dimerized Si0.5Ge0.5(100)-2×1 with one H adsorbed at each end of every dimer, reaction Si-H* + HfCl4 → Si-HfCl3* + HCl (ligand exchange on a hydrogen-ended surface), 1.22 nm² cell by transition-state theory on RPBE//r2SCAN+rVV10 (remark: not checked against measurements; one random arrangement of the alloy; the products lie above the transition state) -> log10 of the rate of crossing the barrier in s⁻¹ (from the gas at 1 Torr, per free site, 100 °C) -28.1, log10 of the rate of crossing the barrier in s⁻¹ (from the gas at 1 Torr, per free site, 200 °C) -21.7, log10 of the rate of crossing the barrier in s⁻¹ (from the gas at 1 Torr, per free site, 300 °C) -17.6, log10 of the rate of crossing the barrier in s⁻¹ (from the gas at 1 Torr, per free site, 400 °C) -14.6
α-cristobalite SiO2(101) with 4.9 single silanols per nm², etch step (*O)2(*S)SiF + H2O(g) → (*O)2SiF(OH) + *SH (H2O breaking the Si-S back bond; S in place of one of the site's O neighbours), 1.63 nm² cell by transition-state theory on HSE06-D3(BJ)//r2SCAN+rVV10 with a CCSD(T) cluster correction (remark: r2SCAN+rVV10 missed its lab check on barriers) -> log10 of the rate of crossing the barrier in s⁻¹ (from the gas at 1 Torr, per free site, 25 °C) -19.7, log10 of the rate of crossing the barrier in s⁻¹ (from the gas at 1 Torr, per free site, 250 °C) -10.5, log10 of the rate of crossing the barrier in s⁻¹ (from the gas at 1 Torr, per free site, 600 °C) -5.4, log10 of the rate constant of crossing the barrier in s⁻¹ (from the adsorbed state, 25 °C) -17.8, log10 of the rate constant of crossing the barrier in s⁻¹ (from the adsorbed state, 250 °C) -4.9, log10 of the rate constant of crossing the barrier in s⁻¹ (from the adsorbed state, 600 °C) 1.9
otherwise H-terminated Ge(110), reaction SiH2Cl2(g) → SiHCl2* + H* (dissociative adsorption) at two bonded surface atoms (bare Ge and bare Ge), 1.36 nm² cell by transition-state theory on HSE06-D3(BJ)//r2SCAN+rVV10 (remark: r2SCAN+rVV10 missed its lab check on barriers) -> log10 of the rate of crossing the barrier in s⁻¹ (from the gas at 1 Torr, per free site, 300 °C) -1.5, log10 of the rate of crossing the barrier in s⁻¹ (from the gas at 1 Torr, per free site, 400 °C) -1.1, log10 of the rate of crossing the barrier in s⁻¹ (from the gas at 1 Torr, per free site, 500 °C) -0.8, log10 of the rate constant of crossing the barrier in s⁻¹ (from the adsorbed state, 300 °C) 4.9, log10 of the rate constant of crossing the barrier in s⁻¹ (from the adsorbed state, 400 °C) 5.8, log10 of the rate constant of crossing the barrier in s⁻¹ (from the adsorbed state, 500 °C) 6.6
β-Si3N4(0001) with 6.0 NH2 and 6.0 NH per nm², etch step (*N)2(*NH)Si(CH3) + HF(g) → (*N)2SiF(CH3)···*NH2 (HF adding across the Si-N back bond (to *NH)), 1.50 nm² cell by transition-state theory on HSE06-D3(BJ)//r2SCAN+rVV10 (remark: r2SCAN+rVV10 missed its lab check on barriers; a higher saddle may lie on the way) -> log10 of the rate of crossing the barrier in s⁻¹ (from the gas at 1 Torr, per free site, 250 °C) -6.3, log10 of the rate of crossing the barrier in s⁻¹ (from the gas at 1 Torr, per free site, 600 °C) -2.8, log10 of the rate constant of crossing the barrier in s⁻¹ (from the adsorbed state, 25 °C) -14.6, log10 of the rate constant of crossing the barrier in s⁻¹ (from the adsorbed state, 250 °C) -3.0, log10 of the rate constant of crossing the barrier in s⁻¹ (from the adsorbed state, 600 °C) 3.2
clean amorphous InGaZnO4 surface, etch step *In + *OH + HF(g) → *In-F + H2O(g) (HF turning OH into H2O, with its F going to In; once the site has reacted with 1 HF), 1.16 nm² cell by transition-state theory on RPBE//r2SCAN+rVV10 (remark: not checked against measurements; one patch of a glass that a learned potential made; the products lie above the transition state) -> log10 of the rate of crossing the barrier in s⁻¹ (from the gas at 1 Torr, per free site, 25 °C) 0.7, log10 of the rate of crossing the barrier in s⁻¹ (from the gas at 1 Torr, per free site, 250 °C) 1.3, log10 of the rate of crossing the barrier in s⁻¹ (from the gas at 1 Torr, per free site, 600 °C) 1.7, log10 of the rate constant of crossing the barrier in s⁻¹ (from the adsorbed state, 25 °C) 8.2
bilayer-stepped 4H-SiC(000-1):H surface, reaction SiH3(g) + H* → SiH4(g) (abstraction by a radical) at a surface Si atom at a step's edge, 2.62 nm² cell by transition-state theory on RPBE//r2SCAN+rVV10 (remark: r2SCAN+rVV10 missed its lab check on barriers; a barrierless path may exist) -> log10 of the rate of crossing the barrier in s⁻¹ (from the gas at 1 Torr, per free site, 1100 °C) 3.9, log10 of the rate of crossing the barrier in s⁻¹ (from the gas at 1 Torr, per free site, 1350 °C) 4.1, log10 of the rate of crossing the barrier in s⁻¹ (from the gas at 1 Torr, per free site, 1600 °C) 4.3
2×1-reconstructed Si(001) with rebonded SB steps, otherwise H-terminated, reaction SiH2I2(g) → SiH2I* + I* (dissociative adsorption) at two neighbouring rebonded atoms at a step's foot (bare Si and bare Si), 4.73 nm² cell by transition-state theory on RPBE//r2SCAN+rVV10 (remark: r2SCAN+rVV10 missed its lab check on barriers) -> log10 of the rate of crossing the barrier in s⁻¹ (from the gas at 1 Torr, per free site, 400 °C) -1.2, log10 of the rate of crossing the barrier in s⁻¹ (from the gas at 1 Torr, per free site, 600 °C) -0.7, log10 of the rate of crossing the barrier in s⁻¹ (from the gas at 1 Torr, per free site, 800 °C) -0.4, log10 of the rate of crossing the barrier in s⁻¹ (from the gas at 1 Torr, per free site, 1000 °C) -0.1
α-AlF3 (01-12) surface with one additional AlF3 unit on it, ligand transfer F* + BCl3 → Cl* + BFCl2, which hands Cl to the added Al atom (originally bonded to 5 F; already with 2 Cl in place of as many F), 1.92 nm² cell by transition-state theory on rev-vdW-DF2//r2SCAN+rVV10 (remark: r2SCAN+rVV10 missed its lab check on barriers; a higher saddle may lie on the way; the barrier may be largely the molecule's release from another site) -> log10 of the rate of crossing the barrier in s⁻¹ (from the gas at 1 Torr, per free site, 150 °C) -6.2, log10 of the rate of crossing the barrier in s⁻¹ (from the gas at 1 Torr, per free site, 250 °C) -4.8, log10 of the rate of crossing the barrier in s⁻¹ (from the gas at 1 Torr, per free site, 350 °C) -3.8, log10 of the rate constant of crossing the barrier in s⁻¹ (from the adsorbed state, 150 °C) -3.0, log10 of the rate constant of crossing the barrier in s⁻¹ (from the adsorbed state, 250 °C) 0.2, log10 of the rate constant of crossing the barrier in s⁻¹ (from the adsorbed state, 350 °C) 2.3
α-Al2O3 (0001), clean surface, ligand transfer O* + CF4 → O-CF3* + F*, which hands F to a top Al atom (originally bonded to 3 O), 1.37 nm² cell by transition-state theory on HSE06-D3(BJ)//r2SCAN+rVV10 (remark: not checked against measurements) -> log10 of the rate of crossing the barrier in s⁻¹ (from the gas at 1 Torr, per free site, 150 °C) -17.2, log10 of the rate of crossing the barrier in s⁻¹ (from the gas at 1 Torr, per free site, 250 °C) -13.5, log10 of the rate of crossing the barrier in s⁻¹ (from the gas at 1 Torr, per free site, 350 °C) -10.9, log10 of the rate constant of crossing the barrier in s⁻¹ (from the adsorbed state, 150 °C) -10.2, log10 of the rate constant of crossing the barrier in s⁻¹ (from the adsorbed state, 250 °C) -5.9, log10 of the rate constant of crossing the barrier in s⁻¹ (from the adsorbed state, 350 °C) -2.9
(110)-oriented NiAl with a clean surface, etch step HCl(g) → Cl (on 1 Al and 2 Ni) + H (on 1 Al and 1 Ni) (HCl breaking its H-Cl bond), 0.92 nm² cell by transition-state theory on RPBE//r2SCAN+rVV10 (remark: not checked against measurements) -> log10 of the rate of crossing the barrier in s⁻¹ (from the gas at 1 Torr, per free site, 250 °C) 1.1, log10 of the rate of crossing the barrier in s⁻¹ (from the gas at 1 Torr, per free site, 600 °C) 2.2
clean Pd(111), etch step CH3F(g) → CH3 (on 1 Pd) + F (on 3 Pd) (CH3F breaking its C-F bond), 1.05 nm² cell by transition-state theory on rev-vdW-DF2//r2SCAN+rVV10 (remark: not checked against measurements; its electronic state is in doubt) -> log10 of the rate of crossing the barrier in s⁻¹ (from the gas at 1 Torr, per free site, 25 °C) -19.4, log10 of the rate of crossing the barrier in s⁻¹ (from the gas at 1 Torr, per free site, 250 °C) -9.6, log10 of the rate of crossing the barrier in s⁻¹ (from the gas at 1 Torr, per free site, 600 °C) -4.0, log10 of the rate constant of crossing the barrier in s⁻¹ (from the adsorbed state, 25 °C) -13.0, log10 of the rate constant of crossing the barrier in s⁻¹ (from the adsorbed state, 250 °C) -2.0
otherwise H-terminated Ge(001)-(2×1), reaction Si2H6(g) → SiH3* + SiH3* (dissociative adsorption; SiH3 goes to the Ge atom and SiH3 to the Sn atom) at the two atoms of one dimer (bare Ge and bare Sn), 2.56 nm² cell by transition-state theory on r2SCAN+rVV10 (remark: this method missed its lab check on barriers) -> log10 of the rate of crossing the barrier in s⁻¹ (from the gas at 1 Torr, per free site, 300 °C) 1.6, log10 of the rate of crossing the barrier in s⁻¹ (from the gas at 1 Torr, per free site, 400 °C) 1.6, log10 of the rate of crossing the barrier in s⁻¹ (from the gas at 1 Torr, per free site, 500 °C) 1.6, log10 of the rate constant of crossing the barrier in s⁻¹ (from the adsorbed state, 300 °C) 8.5, log10 of the rate constant of crossing the barrier in s⁻¹ (from the adsorbed state, 400 °C) 9.0, log10 of the rate constant of crossing the barrier in s⁻¹ (from the adsorbed state, 500 °C) 9.3
a-Si2N2O (1.7 NH2 nm⁻², 3.4 OH nm⁻², 3.4 NH nm⁻²), etch step (*NH)2(*O)Si(OH) + HF(g) → (*NH)2(*O)SiF + H2O(g) (HF replacing OH), at the Si that starts bonded to O at 1.62, O at 1.66, N at 1.70 and N at 1.73 Å, whose 1.62 Å bond breaks, 1.18 nm² cell by transition-state theory on HSE06-D3(BJ)//r2SCAN+rVV10 (remark: r2SCAN+rVV10 missed its lab check on barriers; its edge-sharing tetrahedra may be unusually reactive; one patch of a glass that a learned potential made; one site of one small amorphous model; the surface is metastable, as it has a lower form) -> log10 of the rate of crossing the barrier in s⁻¹ (from the gas at 1 Torr, per free site, 25 °C) -11.0, log10 of the rate of crossing the barrier in s⁻¹ (from the gas at 1 Torr, per free site, 250 °C) -5.3, log10 of the rate of crossing the barrier in s⁻¹ (from the gas at 1 Torr, per free site, 600 °C) -2.2, log10 of the rate constant of crossing the barrier in s⁻¹ (from the adsorbed state, 25 °C) -10.2, log10 of the rate constant of crossing the barrier in s⁻¹ (from the adsorbed state, 250 °C) -0.6, log10 of the rate constant of crossing the barrier in s⁻¹ (from the adsorbed state, 600 °C) 4.5
monolayer MoS2, with one top S in 16 missing, etch step CCl4(g) → CCl3 (near the surface, with no covalent bond to it) + Cl (on 3 Mo) (CCl4 breaking its C-Cl bond), 1.40 nm² cell by transition-state theory on rev-vdW-DF2//r2SCAN+rVV10 (remark: not checked against measurements; the path was followed in a higher electronic state) -> log10 of the rate of crossing the barrier in s⁻¹ (from the gas at 1 Torr, per free site, 25 °C) 2.0, log10 of the rate of crossing the barrier in s⁻¹ (from the gas at 1 Torr, per free site, 250 °C) 1.9, log10 of the rate of crossing the barrier in s⁻¹ (from the gas at 1 Torr, per free site, 600 °C) 2.0, log10 of the rate constant of crossing the barrier in s⁻¹ (from the adsorbed state, 25 °C) 7.2, log10 of the rate constant of crossing the barrier in s⁻¹ (from the adsorbed state, 250 °C) 9.3, log10 of the rate constant of crossing the barrier in s⁻¹ (from the adsorbed state, 600 °C) 10.5
GaN(0001) surface with 3/4 ML OH and 1/4 ML H2O atop the surface Ga atoms, etch step *Ga + *OH + HCl(g) → *Ga-Cl + H2O(g) (HCl turning OH into H2O), 1.05 nm² cell by transition-state theory on ωB97M-V//r2SCAN+rVV10 (remark: not checked against measurements; a higher saddle may lie on the way; other bonds change too; the polar slab has an unscreened field; the products lie above the transition state; the saddle covers only a later part of the step; the saddle may be that of another motion; the surface is metastable, as it has a lower form) -> log10 of the rate of crossing the barrier in s⁻¹ (from the gas at 1 Torr, per free site, 250 °C) 3.6, log10 of the rate of crossing the barrier in s⁻¹ (from the gas at 1 Torr, per free site, 600 °C) 2.5, log10 of the rate constant of crossing the barrier in s⁻¹ (from the start of the path, 25 °C) 11.3, log10 of the rate constant of crossing the barrier in s⁻¹ (from the start of the path, 250 °C) 11.7, log10 of the rate constant of crossing the barrier in s⁻¹ (from the start of the path, 600 °C) 12.0